At the TASK level, rhombohedral La2CF2 (R-3m, #166) (remark: doubtful) shows an orientationally averaged effective hole mass (harmonic average) of 2.241 m₀.
According to r2SCAN, CsBrF2 (R-3m) (remark: doubtful) has an orientationally averaged effective hole mass (harmonic average) of 3.553 m₀.
At the PBEsol level, orthorhombic NaAu3ZrTe4 (Imm2, #44) (remark: doubtful) shows an orientationally averaged effective hole mass (harmonic average) of 0.294 m₀.
At the optB86b-vdW level, trigonal PbMgS2 (P3m1, #156) shows an orientationally averaged effective hole mass (harmonic average) of 0.654 m₀.
At the r2SCAN+rVV10 level, orthorhombic CS2 (Cmce, #64) shows an orientationally averaged effective hole mass (harmonic average) of 1.640 m₀.
According to LDA, monoclinic C2H4N2O2 (P21/c, #14) (pressurized to 3 GPa) has an orientationally averaged effective hole mass (harmonic average) of 2.433 m₀.
According to r2SCAN, Al6N5As (R3) (+0.5% biaxial strain in the (0001) plane) has an orientationally averaged effective hole mass (harmonic average) of 0.841 m₀, a strain energy of 0.650 meV atom⁻¹ and an average in-plane stress (σxx + σyy)/2 (tensile > 0) of 1.904 GPa.
According to optB88-vdW, rhombohedral GaBN2 (R3m, #160) has an orientationally averaged effective hole mass (harmonic average) of 0.566 m₀, a GH of 124.7 GPa, a polycrystalline Young's modulus (Hill) of 315.8 GPa, an elastic tensor component C11 of 352.2 GPa and an elastic tensor component C12 of 168.2 GPa.